Ga-Zn-O in the amorphous phase (Ga:Zn at. ratio 1:5), Zn atom (bonded to 3 O; 3.47 Å from the defect) at interstitial H (charge -1; as H on metal; nearest metals Zn at 1.7 Å, Zn at 1.8 Å, Zn at 2.8 Å, Zn at 3.3 Å and Zn at 3.4 Å) by DFT (r2SCAN) (remark: not checked against measurements; a learned potential made the glass; usually not the lowest form at this charge; without the cell's charged background, about 0.2 eV higher per unit of positive charge; with the core hole its sign may differ) -> initial-state Zn 1s core-level binding energy shift relative to the Zn average in the defect-free film 0.15 eV, change in the atom's initial-state Zn 1s binding energy on introducing the defect 0.02 eV
amorphous In-Ga-Zn oxide (In:Ga:Zn = 2:1:3), Zn atom (with a share of the trapped electrons; neighbours O at 2.00, 2.06 and 2.16 Å; nearest metal Ga at 2.45 Å; 2.4 Å from the defect) at an O vacancy holding one H (charge -1; as H on metal; the missing O was bonded to 2 In and 2 Zn; nearest metals In at 2.2 Å, In at 2.3 Å, Zn at 2.4 Å, Ga at 2.9 Å and Zn at 3.0 Å) by DFT (r2SCAN) (remark: not checked against measurements; a learned potential made the glass; it may ionize in a larger cell; metals trap two of the electrons, and in HSE06 such forms are almost never as stable as charge +1; without the cell's charged background, about 0.2 eV higher per unit of positive charge; with the core hole its sign may differ) -> initial-state Zn 1s core-level binding energy shift relative to the Zn average in the defect-free film 0.76 eV, change in the atom's initial-state Zn 1s binding energy on introducing the defect 0.44 eV